Sc3BiTe2 (P-3m1, no. 164)
functional: r2SCAN+rVV10
bulk modulus: 68 GPa

Mo2K2O7 (P-1, no. 2)
functional: HSE
theoretical least direct gap: 4.87 eV

OsCs3O4 (Pnma, no. 62)
functional: r²SCAN
bulk modulus: 29 GPa

Ca3SbN (Pm-3m), temperature: 600, bands: hse06, carriers: holes, doping: 19
functional: AMSET without the carriers' screening of phonons (r2SCAN's bands fitted to HSE06's, without spin-orbit coupling)
mobility of holes at 600 K by AMSET: 36 cm²/(V s)
mobility of holes at 600 K by AMSET along the second-best axis: 36 cm²/(V s)
share of polar phonons in the pure crystal's scattering of holes at 600 K: 99 %
rate at which polar phonons scatter holes in the pure crystal at 600 K: 139.0 per ps
mobility with 10¹⁹ holes per cm³ at 600 K by AMSET: 32 cm²/(V s)
conductivity with 10¹⁹ holes per cm³ at 600 K by AMSET: 52 S/cm